DFT results

amorphous mixed oxide of indium, gallium and zinc in the atomic proportions 2:1:2, In atom (with a share of the trapped electrons; neighbours O at 2.03, 2.16 and 2.19 Å; nearest metal Zn at 2.69 Å; 1.64 Å from the defect) at an O vacancy with one H 3.5 Å away (charge -1; as H on metal; the missing O was bonded to 2 In and 1 Zn; the metals nearest to the vacant site are In at 1.6 Å, Zn at 1.7 Å, Zn at 1.8 Å, In at 3.6 Å and Zn at 4.0 Å) | HSE06 ΔSCF on r²SCAN geometries (remark: not checked against measurements; a learned potential made the glass; metals trap two of the electrons, and in HSE06 such forms are almost never as stable as charge +1; without the cell's charged background, about 0.2 eV higher per unit of positive charge) | core-level In 3d binding-energy shift (relative to its element's mean in the defect-free film): 0.08 eV
a-In-Zn-O (cation ratio In:Zn = 5:1), In atom (neighbours O at 2.12, 2.17, 2.18, 2.22 and 2.38 Å; H at 1.95 Å; nearest metal In at 3.06 Å; 1.92 Å from the defect) at an O vacancy holding one H (charge +1; as H on metal; the missing O was bonded to 3 In; nearest metals In at 1.9 Å, In at 2.0 Å, In at 2.1 Å, In at 3.6 Å and In at 3.7 Å) | LAK ΔSCF on r²SCAN geometries (remark: not checked against measurements; a learned potential made the glass; without the cell's charged background, about 0.2 eV higher per unit of positive charge) | core-level In 3d binding-energy shift (relative to its element's mean in the defect-free film): 0.42 eV
amorphous mixed oxide of indium, gallium and zinc in the atomic proportions 10:1:1, In atom (neighbours O at 2.11, 2.14, 2.15, 2.25 and 2.31 Å; H at 1.87 Å; nearest metal In at 2.95 Å; 1.87 Å from the defect) at interstitial H (charge -1; as H on metal; nearest metals In at 1.9 Å, In at 2.2 Å, Ga at 2.9 Å, Zn at 2.9 Å and In at 3.1 Å) | r²SCAN ΔSCF (remark: not checked against measurements; a learned potential made the glass; usually not the lowest form at this charge; without the cell's charged background, about 0.2 eV higher per unit of positive charge) | core-level In 3d binding-energy shift (relative to its element's mean in the defect-free film): 0.01 eV
zincblende InP, H–S complex (H_{i}–S_{P}), charge 0, atom: In with 3 P at 2.55 Å and 1 S at 2.58 Å, 2.6 Å from the defect | HSE06 ΔSCF on r²SCAN geometries (remark: such values missed their lab check, which had only other elements; one k-point can split like atoms by about 0.3 eV) | core-level In 3d binding-energy shift (relative to the perfect crystal): 0.31 eV
amorphous mixed oxide of indium, gallium and zinc in the atomic proportions 2:3:1, In atom (with a share of the trapped electrons; neighbours O at 2.14, 2.15, 2.18 and 2.19 Å; nearest metal Ga at 2.68 Å; 1.75 Å from the defect) at an O vacancy (charge 0; the missing O was bonded to 1 In and 2 Ga; nearest metals Ga at 1.6 Å, In at 1.7 Å, Ga at 2.2 Å, Zn at 2.9 Å and In at 3.1 Å) | HSE06 ΔSCF on r²SCAN geometries (remark: not checked against measurements; a learned potential made the glass) | core-level In 3d binding-energy shift (relative to its element's mean in the defect-free film): -0.26 eV
amorphous mixed oxide of indium, gallium and zinc in the atomic proportions 2:1:3, In atom (neighbours O at 2.18, 2.22, 2.22, 2.25 and 2.44 Å; H at 1.79 Å; nearest metal Zn at 3.00 Å; 1.79 Å from the defect) at an O vacancy holding one H (charge -1; as H on metal; the missing O was bonded to 3 In; nearest metals In at 2.1 Å, In at 2.6 Å, In at 2.6 Å, Ga at 2.6 Å and Ga at 3.1 Å) | LAK ΔSCF on r²SCAN geometries (remark: not checked against measurements; a learned potential made the glass; the structure isn't a minimum in HSE06; it may ionize in a larger cell; metals trap two of the electrons, and in HSE06 such forms are almost never as stable as charge +1; without the cell's charged background, about 0.2 eV higher per unit of positive charge) | core-level In 3d binding-energy shift (relative to its element's mean in the defect-free film): 0.12 eV
amorphous HfO2 film on amorphous InGa3Zn2O8, In atom (bonded to 5 O at 2.07 to 2.33 Å; 2.9 Å from the defect's centre; 2.2 Å into the amorphous InGa3Zn2O8 from the interface) at a Ga vacancy with added 2 H (charge -1; 2.9 Å into the amorphous InGa3Zn2O8 from the interface) in a stack | HSE06 ΔSCF (remark: atoms' shifts narrowly missed their lab check; one small model of the interface; includes a wider rearrangement of the stack) | core-level In 3d binding-energy shift (relative to the mean line inside the amorphous InGa3Zn2O8 without the defect): -0.04 eV
monoclinic Ga2O3, Mg–In complex (Mg_{Ga}–In_{Ga}), charge -1, on the Ga site with 6 O at 1.94 to 2.07 Å, atom: In with 6 O at 2.09 to 2.21 Å, part of the defect | PBEsol ΔSCF on r²SCAN geometries (remark: such values missed their lab check, which had only other elements) | core-level In 3d binding-energy shift (relative to In on Ga's site at charge 0): -0.42 eV
amorphous In-Ga-Zn oxide (In:Ga:Zn = 1:1:4), In atom (neighbours O at 2.10, 2.11, 2.16, 2.20, 2.40 and 2.48 Å; nearest metal Ga at 2.86 Å), defect-free, quenched sample 6 | HSE06 ΔSCF on r²SCAN geometries (remark: not checked against measurements; a learned potential made the glass) | core-level In 3d binding-energy shift (relative to its element's mean in the defect-free film): -0.21 eV
amorphous mixed oxide of indium, gallium and zinc in the atomic proportions 3:1:1, In atom (with a share of the trapped electrons; neighbours O at 2.13, 2.13, 2.28 and 2.31 Å; nearest metal In at 2.91 Å; 1.91 Å from the defect) at an O vacancy with one H 3.4 Å away (charge -1; as H on metal; the missing O was bonded to 2 In, 1 Ga and 1 Zn; the metals nearest to the vacant site are In at 1.9 Å, In at 1.9 Å, In at 2.5 Å, Zn at 2.5 Å and Ga at 3.3 Å) | r²SCAN ΔSCF (remark: not checked against measurements; a learned potential made the glass; metals trap two of the electrons, and in HSE06 such forms are almost never as stable as charge +1; without the cell's charged background, about 0.2 eV higher per unit of positive charge) | core-level In 3d binding-energy shift (relative to its element's mean in the defect-free film): -0.23 eV
amorphous mixed oxide of indium, gallium and zinc in the atomic proportions 5:1:3, In atom (neighbours O at 2.18, 2.18, 2.19, 2.21, 2.28 and 2.36 Å; nearest metal In at 3.17 Å), defect-free, melt-quenched sample 6 | r²SCAN ΔSCF (remark: not checked against measurements; a learned potential made the glass) | core-level In 3d binding-energy shift (relative to its element's mean in the defect-free film): 0.08 eV
amorphous mixed oxide of indium, gallium and zinc in the atomic proportions 3:2:1, In atom (with a share of the trapped electrons; neighbours O at 2.13, 2.14, 2.37 and 2.54 Å; nearest metal In at 2.88 Å; 3.0 Å from the defect) at interstitial H (charge -1; as a hydroxyl; nearest metals Zn at 2.4 Å, Zn at 2.6 Å, Ga at 2.7 Å, In at 2.7 Å and In at 3.0 Å) | r²SCAN ΔSCF (remark: not checked against measurements; a learned potential made the glass; metals trap two of the electrons, and in HSE06 such forms are almost never as stable as charge +1; includes a lasting rearrangement of the glass; without the cell's charged background, about 0.2 eV higher per unit of positive charge) | core-level In 3d binding-energy shift (relative to its element's mean in the defect-free film): 0.09 eV
a-In-Ga-O (cation ratio In:Ga = 1:2), In atom (with a share of the trapped electrons; neighbours O at 2.06, 2.12, 2.36 and 2.36 Å; nearest metal Ga at 2.60 Å; 3.05 Å from the defect) at interstitial H (charge -1; as a hydroxyl; nearest metals Ga at 2.5 Å, Ga at 2.6 Å, In at 2.8 Å, In at 3.0 Å and In at 3.1 Å) | HSE06 ΔSCF on r²SCAN geometries (remark: not checked against measurements; a learned potential made the glass; metals trap two of the electrons, and in HSE06 such forms are almost never as stable as charge +1; includes a lasting rearrangement of the glass; without the cell's charged background, about 0.2 eV higher per unit of positive charge) | core-level In 3d binding-energy shift (relative to its element's mean in the defect-free film): -0.30 eV
amorphous In-Zn oxide (In:Zn = 1:5), In atom (with a share of the trapped electrons; neighbours O at 2.11, 2.15 and 2.17 Å; nearest metal Zn at 2.52 Å; 1.65 Å from the defect) at an O vacancy with one H 3.5 Å away (charge -1; as H on metal; the missing O was bonded to 1 In and 3 Zn; the metals nearest to the vacant site are In at 1.6 Å, Zn at 1.9 Å, Zn at 2.6 Å, Zn at 2.6 Å and Zn at 3.0 Å) | HSE06 ΔSCF on r²SCAN geometries (remark: not checked against measurements; a learned potential made the glass; metals trap two of the electrons, and in HSE06 such forms are almost never as stable as charge +1; includes a lasting rearrangement of the glass; without the cell's charged background, about 0.2 eV higher per unit of positive charge) | core-level In 3d binding-energy shift (relative to its element's mean in the defect-free film): -0.26 eV
amorphous HfO2 film on amorphous In2O3, In atom (bonded to 5 O at 2.12 to 2.31 Å; 2.9 Å from the defect's centre; 3.5 Å into the amorphous In2O3 from the interface) at an O vacancy with 2 N in place of 2 O beside it (charge +6; 0.7 Å into the amorphous In2O3 from the interface) in a stack | PBEsol ΔSCF on HSE06 geometries (remark: atoms' shifts narrowly missed their lab check; one small model of the interface; includes a wider rearrangement of the stack; an unsure alignment; atoms move off their sites; the defect has rebonded away from its first site) | core-level In 3d binding-energy shift (relative to the same atom without the defect): 1.20 eV | initial-state part of the In 3d shift (relative to the same atom without the defect): 1.30 eV | final-state (screening) part of the In 3d shift (relative to the same atom without the defect): -0.10 eV
amorphous In-Ga oxide (In:Ga = 2:1), In atom (neighbours O at 2.07, 2.11, 2.15, 2.15 and 2.16 Å; nearest metal Ga at 3.03 Å; 2.21 Å from the defect) at an O vacancy (charge +2; the missing O was bonded to 4 In; nearest metals In at 2.2 Å, In at 2.4 Å, In at 2.6 Å, In at 2.7 Å and In at 3.5 Å) | r²SCAN ΔSCF (remark: not checked against measurements; a learned potential made the glass; without the cell's charged background, about 0.2 eV higher per unit of positive charge) | core-level In 3d binding-energy shift (relative to its element's mean in the defect-free film): 0.14 eV
amorphous In-Zn oxide (In:Zn = 2:1), In atom (neighbours O at 2.10, 2.19, 2.21 and 2.28 Å; H at 1.81 Å; nearest metal In at 3.02 Å; 1.81 Å from the defect) at an O vacancy holding two H (charge 0; as two H on metals; the missing O was bonded to 4 In; nearest metals In at 2.1 Å, In at 2.3 Å, In at 2.4 Å, In at 2.8 Å and Zn at 3.7 Å) | HSE06 ΔSCF on r²SCAN geometries (remark: not checked against measurements; a learned potential made the glass) | core-level In 3d binding-energy shift (relative to its element's mean in the defect-free film): 0.18 eV
amorphous Al2O3 film on amorphous InGaZnO4, In atom (bonded to 5 O at 2.07 to 2.19 Å; 2.7 Å from the defect's centre; 6.1 Å into the amorphous InGaZnO4 from the interface) at an O vacancy with added 2 H (charge +4; 6.3 Å into the amorphous InGaZnO4 from the interface) in a stack | PBEsol ΔSCF on HSE06 geometries (remark: atoms' shifts narrowly missed their lab check; one small model of the interface; includes a wider rearrangement of the stack; an unsure alignment; the passivant doesn't stay bonded at the defect) | core-level In 3d binding-energy shift (relative to the mean line inside the amorphous InGaZnO4 without the defect): 0.65 eV | initial-state part of the In 3d shift (relative to the mean line inside the amorphous InGaZnO4 without the defect): 0.65 eV | final-state (screening) part of the In 3d shift (relative to the mean line inside the amorphous InGaZnO4 without the defect): 0.00 eV
amorphous mixed oxide of indium, gallium and zinc in the atomic proportions 1:4:1, In atom (neighbours O at 2.03, 2.12, 2.12, 2.25 and 2.31 Å; nearest metal Ga at 2.99 Å; 2.46 Å from the defect) at an O vacancy (charge +2; the missing O was bonded to 3 In and 1 Ga; nearest metals In at 2.4 Å, In at 2.5 Å, In at 2.5 Å, Ga at 2.5 Å and Ga at 3.2 Å) | LAK ΔSCF on r²SCAN geometries (remark: not checked against measurements; a learned potential made the glass; includes a lasting rearrangement of the glass; without the cell's charged background, about 0.2 eV higher per unit of positive charge) | core-level In 3d binding-energy shift (relative to its element's mean in the defect-free film): 0.17 eV
amorphous mixed oxide of indium, gallium and zinc in the atomic proportions 1:2:1, In atom (neighbours O at 2.05, 2.17, 2.26 and 2.31 Å; H at 1.75 Å; nearest metal Ga at 2.92 Å; 1.75 Å from the defect) at an O vacancy holding one H (charge -1; as H on metal; the missing O was bonded to 2 In and 1 Ga; nearest metals Zn at 1.6 Å, Ga at 1.7 Å, In at 2.3 Å, In at 2.5 Å and In at 3.7 Å) | HSE06 ΔSCF on r²SCAN geometries (remark: not checked against measurements; a learned potential made the glass; metals trap two of the electrons, and in HSE06 such forms are almost never as stable as charge +1; without the cell's charged background, about 0.2 eV higher per unit of positive charge) | core-level In 3d binding-energy shift (relative to its element's mean in the defect-free film): -0.06 eV
amorphous In-Ga oxide (In:Ga = 3:1), In atom (neighbours O at 2.06, 2.08, 2.09, 2.16 and 2.19 Å; nearest metal In at 3.13 Å; 2.45 Å from the defect) at an O vacancy (charge +2; the missing O was bonded to 3 In; nearest metals In at 2.4 Å, In at 2.6 Å, In at 2.8 Å, In at 2.8 Å and Ga at 2.9 Å) | HSE06 ΔSCF on r²SCAN geometries (remark: not checked against measurements; a learned potential made the glass; without the cell's charged background, about 0.2 eV higher per unit of positive charge) | core-level In 3d binding-energy shift (relative to its element's mean in the defect-free film): 0.23 eV
amorphous In-Ga-Zn oxide (In:Ga:Zn = 1:3:6), In atom (neighbours O at 2.12, 2.14, 2.18 and 2.20 Å; H at 1.84 Å; nearest metal Zn at 3.24 Å; 1.84 Å from the defect) at an O vacancy holding two H (charge 0; as two H on metals; the missing O was bonded to 3 In and 1 Zn; nearest metals Zn at 2.3 Å, In at 2.3 Å, In at 2.4 Å, In at 2.5 Å and In at 3.0 Å) | LAK ΔSCF on r²SCAN geometries (remark: not checked against measurements; a learned potential made the glass) | core-level In 3d binding-energy shift (relative to its element's mean in the defect-free film): 0.39 eV
CuAu-I ordered InGaAs2 (space group P-4m2), Te on As's site next to a vacancy of As, In and Ga in alternate (001) planes (the real alloy is mostly random), charge +2, atom: In with 2 As at 2.70 to 2.76 Å, 1 Te at 2.93 Å and 1 In at 3.05 Å, 1.9 Å from the defect | PBEsol ΔSCF on r²SCAN geometries (remark: such values missed their lab check, which had only other elements; one k-point can split like atoms by about 0.3 eV) | core-level In 3d binding-energy shift (relative to the perfect crystal): 0.47 eV
a-In-Zn-O (cation ratio In:Zn = 1:1), In atom (with a share of the trapped electrons; neighbours O at 2.10, 2.13, 2.15 and 2.26 Å; nearest metal In at 2.67 Å; 4.56 Å from the defect) at interstitial H (charge -1; as a hydroxyl; nearest metals In at 2.6 Å, Zn at 2.6 Å, In at 2.6 Å, In at 2.9 Å and Zn at 2.9 Å) | LAK ΔSCF on r²SCAN geometries (remark: not checked against measurements; a learned potential made the glass; metals trap two of the electrons, and in HSE06 such forms are almost never as stable as charge +1; includes a lasting rearrangement of the glass; without the cell's charged background, about 0.2 eV higher per unit of positive charge) | core-level In 3d binding-energy shift (relative to its element's mean in the defect-free film): -0.36 eV